compound	space group	system	functional	result
monoclinic Na₂TlInS₄	#10	neutral In vacancy, In-rich growth conditions	r2SCAN meta-GGA	energy of formation 4.26 eV
tetragonal KCa₃Dy₂Ru₆Si₆	#99	-	r2SCAN meta-GGA	theoretical density 5.33 g cm⁻³; formation energy with respect to competing phases 36 meV/atom; DOS at EF 0.55 per eV per atom
triclinic Cd₁₀P₂O₄S₉F₄	#1	-	G0W0 from r²SCAN	computed fundamental band gap from G₀W₀ 2.71 eV
monoclinic Cs₁₁KMg₂Ge₁₆	#4	(100) surface	r2SCAN meta-GGA	surface energy σ 0.21 J m⁻²
hexagonal KGd₂H₂S₂	#194	-	r2SCAN meta-GGA	cell volume per atom 20.2 Å^3/atom
trigonal Ni₈Al₇Sn₂	#164	(0001) surface, nonmagnetic calculation	r2SCAN meta-GGA	surface energy σ 0.32 J m⁻²
tetragonal NbNi₄Bi	#129	-	r2SCAN meta-GGA	cell volume per atom 15.4 Å^3/atom
tetragonal Lu₂MgHfAs₄	#139	-	r2SCAN meta-GGA	ΔEf -1.28 eV/atom